First-principles data

compound  theory  remark  DC dielectric constant
amorphous Sn44Zn30Si14In12 oxide  r2SCAN  a learned potential made the glass  12.7
non-crystalline Si₀.₆Al₀.₄O₁.₈  r2SCAN  a learned potential made the glass  4.72
non-crystalline SiYOxNy (Si:Y = 94:6, O:N = 65:35)  r2SCAN  a learned potential made the glass  6.28
amorphous Si62B33P5 oxide  r2SCAN  a learned potential made the glass  3.64
non-crystalline Ga₀.₅Ge₀.₃W₀.₂O₁.₉₅  r2SCAN  a learned potential made the glass  9.99
non-crystalline Si₀.₃Zn₀.₃Sn₀.₂W₀.₂O₁.₉  r2SCAN  a learned potential made the glass  9.29
non-crystalline Pb₀.₅Ba₀.₃₅Bi₀.₁₅O₁.₀₇₅  r2SCAN  a learned potential made the glass  15.0
amorphous Ge35Se65  r2SCAN  a learned potential made the glass  8.97
non-crystalline Zr₀.₅₈Ti₀.₄₂O₂  r2SCAN  a learned potential made the glass  31.6
amorphous B60C35N5 at 2.503 g/cm³  r2SCAN  a learned potential made the glass  13.5
non-crystalline Ta₀.₈₈Ti₀.₁₂O₂.₄₄  r2SCAN  a learned potential made the glass  21.1
non-crystalline Zn₀.₅₂Ga₀.₂₈W₀.₂O₁.₅₄  r2SCAN  a learned potential made the glass  12.1
non-crystalline SiCaAlOxNy (Si:Ca:Al = 51:30:19, O:N = 60:40)  r2SCAN  a learned potential made the glass  9.80
non-crystalline Ge₃₂P₁₂S₃₈Te₁₈  r2SCAN  a learned potential made the glass  13.3
non-crystalline Si₀.₄₉Al₀.₃₄Ca₀.₁₇O₁.₆₆  r2SCAN  a learned potential made the glass  6.13
non-crystalline Zn₀.₇₇Ge₀.₂₃O₁.₂₃  r2SCAN  a learned potential made the glass  11.9